Simulation summary

crystal, system, method, remark, lower limit of log10 of the uptake rate on TiSi2(001) over that on SiO2 (250 °C), lower limit of log10 of the uptake rate on TiSi2(001) over that on SiO2 (350 °C), upper limit of log10 of the uptake rate on TiSi2(001) over that on SiO2 (250 °C), upper limit of log10 of the uptake rate on TiSi2(001) over that on SiO2 (350 °C)
bare C54-TiSi2(001) versus amorphous SiO2 with 4.1 OH per nm², "initial uptake of tricarbonyl(trimethylenemethane)ruthenium after the inhibitor acetylacetone (enol) (100 Pa; a layer with a one-molecule gap in each cell wherever it stays), precursor at 10 Pa", transition-state theory on rev-vdW-DF2//r²SCAN+rVV10 (no better than guessing on published processes), "this method missed its lab check on sticking probabilities; first steps on ideal surfaces, not a film's selectivity; one patch of a glass that a learned potential made; the limits are for a further step that takes 1 s or no time; the reference surface relaxed to a lower form; the slab has a lower form; this approach missed its lab check on selectivity; uptake on TiSi2(001) is rough", 7.6, 4.5, 10.0, 11.6